{"compound": "SbTe", "space_group": "P-3m1", "system": "Mo substituting for Sb (site 1 of 3), 1 in 18", "method": "r2SCAN+rVV10", "remark": "doubtful", "substitution energy [eV]": 0.6}
{"compound": "Mo2V2S5Se3", "space_group": "Pm", "system": "Nb substituting for V (next to 1 S and 5 Se), 1 in 4", "method": "PET-OMat-S (machine-learned potential)", "remark": "doubtful: it includes the strain energy of another functional's geometry", "substitution energy [eV]": -0.2}